Within r²SCAN+U, trirutile Fe2LiF6 (No. 102) is found to have a shear modulus of 35 GPa and a Young's modulus of 91 GPa.

ScTi4N5 (Immm) was studied in DFT-r2SCAN, where its shear modulus equals 194 GPa and its Young's modulus equals 472 GPa.

Within DFT-r2SCAN, tetragonal GdLaO2 (No. 141) is found to have a shear modulus of 73 GPa and a Young's modulus of 187 GPa.

Within DFT-r2SCAN, ReNi2 (Immm) is found to have a shear modulus of 127 GPa and a Young's modulus of 333 GPa.

tetragonal ZnPt2Nb (No. 123) was studied in DFT-r2SCAN, where its shear modulus equals 98 GPa and its Young's modulus equals 256 GPa.

Within DFT-r2SCAN, Ca16NiSi7O32 (P1) is found to have a shear modulus of 54 GPa and a Young's modulus of 139 GPa.

tetragonal Ga5Ti2Zr (No. 139) was studied in r²SCAN+rVV10, where its shear modulus equals 81 GPa and its Young's modulus equals 198 GPa.

tetragonal GaNi6Si (No. 123) was studied in DFT-r2SCAN, where its shear modulus equals 109 GPa and its Young's modulus equals 280 GPa.

Within r²SCAN+rVV10, tetragonal Sn2ZnBeAs4 (No. 82) is found to have a shear modulus of 41 GPa and a Young's modulus of 102 GPa.

Within DFT-r2SCAN, Hf2V2C3 (R-3m) is found to have a shear modulus of 107 GPa and a Young's modulus of 277 GPa.

Within r²SCAN+rVV10, Li2CuGe (F-43m) is found to have a shear modulus of 49 GPa and a Young's modulus of 120 GPa.

Within DFT-r2SCAN, Ti2Ta4Nb5 (P-1) is found to have a shear modulus of 41 GPa and a Young's modulus of 115 GPa.

Within DFT-r2SCAN, olivine Mg2GeO4 is found to have a shear modulus of 74 GPa and a Young's modulus of 186 GPa. Measurements on it find a shear modulus of 72 GPa (olivine, single crystal, 298 K, isotropic average).

Na2AgAlP2 (Ibam) was studied in r²SCAN+rVV10, where its shear modulus equals 29 GPa and its Young's modulus equals 73 GPa.

Within r²SCAN+rVV10, orthorhombic InBiTe (No. 62) is found to have a shear modulus of 15 GPa and a Young's modulus of 37 GPa.

Within r²SCAN+rVV10, orthorhombic TlBF4 (No. 62) is found to have a shear modulus of 6 GPa and a Young's modulus of 18 GPa.